Computed values

monocalcium aluminate (CaAl2O4) in No. 4, temperature: 300
functional: Boltzmann equation in r²SCAN
lattice thermal conductivity in r2SCAN at 300 K in the worst direction: 2.47 W/(m K)
ratio of the best direction's lattice thermal conductivity to the worst's at 300 K by the Boltzmann equation in r2SCAN: 1.22
mean width of the phonons, as a share of their frequency, at 300 K by the Boltzmann equation in r2SCAN: 2.49 %
share of the lattice thermal conductivity that is tunnelling between modes at 300 K by the Boltzmann equation in r2SCAN: 25.99 %